Computed values

Ta2Mo4CrWN4 (space group I4mm) was studied in LDA (remark: doubtful: it includes the strain energy of another functional's geometry), where its energy of mixing from TaMo2CrN2 and TaMo2WN2 in the P4mm structure equals -19.96 meV/atom.